tetragonal (P42/nmc) Hf0.5Zr0.5O2:Y with Y at a cation-site fraction of 6.25% and compensating V_O at an O-site fraction of 1.56%, ε_xx = ε_yy = +2% referred to the polar phase's (001) plane, this phase's own lowest-energy orientation, one SQS realization, Hf15Zr15Y2O63 | r2SCAN+rVV10 (remark: this method missed its lab check; the tetragonal cell is distorted, and is tetragonal only on average) | energy relative to the polar orthorhombic Pca2_1 film: -13.8 meV per formula unit
CH3 adspecies on the Si termination of C54 TiSi2(111) | rev-vdW-DF2 (remark: this method missed its lab check) | surface binding energy of the adsorbate, E_b (negative if bound): -2.18 eV | formation energy ΔE_f with respect to gaseous CH4 and H2: 0.28 eV
densified vitreous SiO2, one triplet O2 molecule, at the minimum-energy site of one simulation cell, centre 2.79 Å from the closest atom of the guest-free glass, closest contact O···O = 2.75 Å | r2SCAN on r2SCAN+rVV10 geometries (remark: not checked against measurements; the glass is a bond-switching model; the search can miss sites where the gas takes an electron or reacts) | ΔE_sol (free gas → dissolved state, negative if exothermic): 0.00 eV
a 6-atom Ni cluster on θ-TaN(0001), with a full layer of NH in the places of the next N, lowest form found, unreacted with the surface | GGA-PBEsol (remark: the same calculation in r2SCAN+rVV10 missed its lab check; a larger cell may hold a lower, longer shape; rests on an intact structure that is metastable against reacting with the surface; the program warned about an electronic state; an idealized termination) | cluster binding energy per atom vs. separated adatoms on the surface (positive = bound): 0.21 eV | dissociation energy for loss of one atom as an isolated adatom: 0.37 eV | excess energy per atom relative to the bulk metal: 1.97 eV | binding energy per atom relative to free atoms (positive = bound): 3.49 eV | energy cost of dividing into two surface-bound clusters with 4 and 2 atoms: 1.08 eV
gas-phase reaction Co(CO)2(NO)(PMe3) → Co(CO)2(NO) + PMe3 | ωB97M-V//PBE0-D3(BJ) (remark: this method missed its lab check; the functionals disagree widely; spin-contaminated) | ΔH_diss(298 K) of the bond: 151.3 kJ mol⁻¹ | ΔG (298 K, 1 bar): 99 kJ mol⁻¹ | ΔG (500 K, 1 bar): 60 kJ mol⁻¹ | ΔG (700 K, 1 bar): 23 kJ mol⁻¹
reaction AlH(MeCp)* → AlH* + (MeCp)* on Al/Sc-terminated Al3Sc(111) | harmonic transition-state theory on optB88-vdW//rev-vdW-DF2 (remark: the same calculation in rev-vdW-DF2 missed its lab check on barriers) | 200 °C forward rate constant, log10(k/s⁻¹): 7.3 | 300 °C forward rate constant, log10(k/s⁻¹): 8.3 | 400 °C forward rate constant, log10(k/s⁻¹): 9.1 | log10(k_rev/s⁻¹) at 300 °C, per site at unit coverages: 5.5
the gas-phase dissociative ionization e⁻ + AlCl2(hfac) → AlCl2⁺ + hfac + 2 e⁻, hfac: hexafluoroacetylacetonato | B2GP-PLYP-D3(BJ)//ωB97X-D3(BJ) (remark: not checked against measurements) | 0 K thermochemical threshold energy: 13.88 eV
dinickel silicide in Pnma, vacant Ni site (VNi), multiplicity 4, point symmetry .m., most stable such form found | RPBE + dilute-defect thermodynamics (remark: the same calculation in r2SCAN missed its lab check on diffusion in compounds) | apparent defect formation energy at 300 °C, stoichiometric composition: 0.80 eV | apparent activation energy of defect formation at 300 °C for a 0.2 at.% Ni excess: 1.07 eV | apparent activation energy of defect formation at 300 °C for a 0.2 at.% Si excess: 0.01 eV
single W adatom on Ta_1ML/W(110) (pseudomorphic) | GGA-PBEsol (remark: not checked against measurements; the added element's arrangement is assumed) | hopping barrier along the easiest diffusion direction: 0.643 eV
stepped Ir(211) slab with one Mn-for-Ir substitution in its topmost atomic plane | BEEF-vdW on rescaled rev-vdW-DF2 geometries (remark: the same calculation in rev-vdW-DF2 missed its lab check on pure metals) | substitution energy relative to an isolated Mn atom and bulk Ir: -4.30 eV | segregation energy relative to the equivalent site 4.6 Å below the surface (negative if this site is favored): -0.39 eV
dissociation of adsorbed Co(CH3N(CH2)CH2CH2N(CH3)CH3) into adsorbed Co and adsorbed CH3N(CH2)CH2CH2N(CH3)CH3 on Al/Co-terminated CoAl(110) | r2SCAN+rVV10//rev-vdW-DF2 (remark: this method puts whole depositions too far uphill; the energy of spin polarization is rev-vdW-DF2's; the program warned about an electronic state; the slab's lower magnetic state isn't used) | reaction energy at infinite separation of the adsorbed species: 0.73 eV
second transition state (TS2) in the mechanism by which H2SO4 cleaves the In–As bond of In(OH)2(H2O)-AsH2 (a cluster representing InAs) in water, 3 further explicit waters, etchant at 1 mol/L, its parts already together, a path on which the metal first binds the new group; at this point: 2 H transfers | ωB97M-V/SMD//B3LYP-D4 | bond order (Wiberg) of the In–As linkage to the departing fragment: 0.80 | central In atomic charge (IAO): 1.38 e | charge of the departing As atom in the intrinsic atomic orbital basis: 0.11 e
amorphous HfO2 surface bearing 6.7 OH groups per nm², reaction O-H* + MoF6 → O-MoF5* + HF (with that O pulled off the surface), cell footprint 1.19 nm², gas pressure set to 10 Pa | transition-state theory on rev-vdW-DF2//r2SCAN+rVV10 (remark: not checked against measurements; one patch of a glass that a learned potential made; other bonds change too; with estimated vibrations) | Arrhenius activation energy of the gaseous product's desorption step, 250 °C: 0.62 eV | log10 of the rate coefficient for desorption of the gaseous product in s⁻¹ at 250 °C: 11.1
breaking of the Ge-H bond by aqueous OH⁻ in germanium modeled as the cluster GeH(GeH3)2-H, extra explicit H2O: 6, etchant: 1 mol/L, pathway: direct, no adduct | PBE0-D3(BJ)/SMD//B3LYP-D4 (remark: this method missed its lab check; no saddle was found, so a constrained structure stands in for it) | free energy ΔG at 25 °C of the first activated complex, in which Ge-O forms as Ge-H breaks, taking the separated reactants as zero: 120.9 kJ mol⁻¹
Sn-doped polar orthorhombic Hf0.5Zr0.5O2 (Pca2₁) with Sn on 12.5% of cation sites, unstressed, disorder represented by a single Hf14Zr14Sn4O64 quasirandom cell | r2SCAN+rVV10 | density: 8.159 g/cm3 | effective polar optical phonon frequency: 302 1/cm
gold dialuminide in Fm-3m, F interstitial defect (F_i), in 1 bar HF + 1 bar H2, provided no compound precipitates | PBEsol on rescaled r2SCAN geometries (remark: not checked against measurements) | log₁₀ solubility of F (F/host atomic ratio) at 100 °C: -18.4 | log₁₀ solubility of F (F/host atomic ratio) at 400 °C: -11.7 | log₁₀ solubility of F (F/host atomic ratio) at 800 °C: -8.5
Ru(C2H5)Cp(CO)2 adsorbed on Ru(0001) precovered with 5.0 C2H5 per nm², 1.59 nm² cell | optB88-vdW//rev-vdW-DF2 (remark: the search may have missed a lower arrangement of the layer; a rough estimate, and no saddle; the path's top lies elsewhere) | energy barrier for the molecule to penetrate the adlayer, relative to the gas phase: 0.10 eV
rutile TiO2, (100) film at +1% biaxial strain, space group C2/m, the ideal rutile cell's axes | r2SCAN+rVV10 (remark: not checked against measurements; its symmetry isn't settled) | cell parameter a: 4.527 Å | b: 4.630 Å | cell parameter along the c axis: 2.980 Å | V_cell/Z: 31.23 Å³
alpha-germanium(II) telluride, Bi dopant on a Te site (BiTe), Δμ_i = 0 for all elements, relative to the elemental phases | rev-vdW-DF2 with HSE06 band edges (remark: not checked against measurements) | ΔH_f (E_F = E_VBM + E_g/2): 0.66 eV | preferred defect charge q with the electron chemical potential at mid-gap: -1 e
amorphous In-Ga-Zn-O (In:Ga:Zn = 1:3:2), In atom (neighbours O at 2.11, 2.15, 2.15, 2.19 and 2.25 Å; H at 2.17 Å; nearest metal Ga at 2.99 Å; 2.17 Å from the defect) at interstitial H (charge 0; as H on metal; nearest metals Zn at 1.9 Å, In at 2.2 Å, Ga at 2.2 Å, Ga at 3.1 Å and Ga at 3.3 Å) | r²SCAN (remark: a learned potential made the glass; the structure isn't a minimum in HSE06; this method's Ga and In couplings were 30 to 70% too small in two measured radicals; the isotropic part lacks core polarization; this form is never the stable one in HSE06) | isotropic hyperfine parameter a for In-115: -214 MHz | ¹¹⁵In A-tensor principal value (smallest by absolute value): -209 MHz | principal hyperfine parameter A_ii of ¹¹⁵In (second largest in magnitude): -215 MHz | ¹¹⁵In A-tensor principal value (largest by absolute value): -220 MHz
InGaZnO4 (amorphous, low density, 4.75 g/cm³), In atom (neighbours O at 2.12, 2.13, 2.27 and 2.28 Å; nearest metal Ga at 3.02 Å; 3.41 Å from the defect) with the most spin in its sphere at an O vacancy holding one H (charge 0; as H on metal; the missing O was bonded to 2 In and 1 Ga; nearest metals Ga at 1.7 Å, In at 2.7 Å, Zn at 3.3 Å, Ga at 3.3 Å and In at 3.4 Å) | r²SCAN (remark: not checked against measurements; a learned potential made the glass; this method's Ga and In couplings were 30 to 70% too small in two measured radicals; the isotropic part lacks core polarization) | isotropic hyperfine parameter a for In-115: 6996 MHz | ¹¹⁵In A-tensor principal value (smallest by absolute value): 6894 MHz | principal hyperfine parameter A_ii of ¹¹⁵In (second largest in magnitude): 6898 MHz | ¹¹⁵In A-tensor principal value (largest by absolute value): 7197 MHz
H-atom loss on electron ionization of gaseous AlH(AsH3) (products: Al(AsH3)⁺ + H + 2 e⁻) | ωB97M-V//ωB97X-D3(BJ) (remark: not checked against measurements; the neutral has a lower form) | 0 K thermochemical threshold energy: 8.28 eV
HI* + Cl* -> HCl* + I* step on the Co(0001) slab | optB88-vdW//rev-vdW-DF2 (remark: not checked against measurements) | reaction energy at infinite separation of the adsorbed species: -0.28 eV
TiN(100) (clean surface), O atom (bonded to C, and to Ti of the surface; O-C 1.24 Å, O-surface Ti 2.10 Å) of intact adsorbed W(CO)6, coverage 0.86 × 10¹⁴ cm⁻² | r2SCAN on r2SCAN+rVV10 geometries | ground-state Bader charge of O: -1.23 e | net Bader charge of the core-ionized oxygen atom, core-hole charge included: -0.79 e | ΔN_Bader of the adsorbate (core-hole state minus ground state, overestimates charge transfer): 0.86
gaseous AlMeCl, name: chloro(methyl)aluminium | ωB97M-V//ωB97X-D3(BJ) | Al 3s character of the vertically ionized orbital: 37 % | Al 3p character of the vertically ionized orbital: 29 % | C 2p character of the vertically ionized orbital: 12 % | Cl 3p character of the vertically ionized orbital: 10 % | vacated-MO fraction outside the free atoms' occupied AO shells (vertical ionization): 7 % | r_rms of the orbital vacated on vertical ionisation: 1.9 Å
a-In-Zn-O (cation ratio In:Zn = 2:1), O atom (bonded to 2 In and 1 Zn at 1.99 to 2.15 Å), non-defective cell, melt-quench realization 1 | HSE06 on r2SCAN geometries (remark: such values missed their lab check; a learned potential made the glass) | oxygen-17 quadrupolar coupling C_Q: 5.58 MHz
an isolated pair of neutral Ge and Xe atoms, lowest electronic state found, spin-unrestricted | scalar-relativistic r2SCAN | ⟨S²⟩ at 0.7 Å: 2.03 | ⟨S²⟩ at 0.8 Å: 2.02 | ⟨S²⟩ at 0.9 Å: 2.02 | ⟨S²⟩ at 1 Å: 2.01 | ⟨S²⟩ at 1.1 Å: 2.01 | ⟨S²⟩ at 1.2 Å: 2.01
gas-phase oxidative addition RhCp + SiH2Cl2 → RhH(SiHCl2)Cp | ωB97X-D3(BJ) | Si···H distance for the cleaved bond in the product: 2.22 Å | Mayer bond order (MBO) of the cleaved Si–H bond in the product: 0.18 | r_Rh–Si (new bond, product geometry): 2.19 Å | Mayer bond order of the product's new rhodium–silicon bond: 0.96 | r_Rh–H (new bond, product geometry): 1.57 Å | Mayer bond order of the product's new rhodium–hydrogen bond: 0.74
gas-phase dissociation SiMe2(SMe)⁻ → SiMe(SMe)⁻ + CH3 | ωB97M-V//ωB97X-D3(BJ) (remark: not checked against measurements) | D(0 K): 3.06 eV
one Co atom filling a monovacancy 2.4 Å beneath the Al(111) surface | BEEF-vdW on rescaled rev-vdW-DF2 geometries (remark: the same calculation in rev-vdW-DF2 missed its lab check on pure metals; a lower magnetic state may have been missed; reference state: a lower magnetic state may have been missed) | segregation energy relative to the equivalent site 4.7 Å below the surface (negative if this site is favored): 0.12 eV
isolated neutral F–Re atom pair, zero of energy at infinitely separated atoms, lowest electronic state obtained | scalar-relativistic CCSD(T) (remark: not checked against measurements; lacks spin-orbit coupling, which matters here) | interatomic potential at 0.8 Å: 165.0 eV | interatomic potential at 0.9 Å: 95.44 eV | interatomic potential at 1 Å: 55.58 eV | interatomic potential at 1.1 Å: 31.68 eV | interatomic potential at 1.2 Å: 17.11 eV | interatomic potential at 1.3 Å: 8.324 eV
water attack in the aqueous phase that breaks the Si–Si bond of SiHF-Si on a (100)-type edge of a ten-atom silicon cage passivated with hydrogen, pure water, 3 explicit water molecules added, via the associative pathway | r2SCAN-D4/SMD//B3LYP-D4 (remark: this method missed its lab check) | Gibbs free energy change from the separated reactants to the product complex at 25 °C: -55.1 kJ mol⁻¹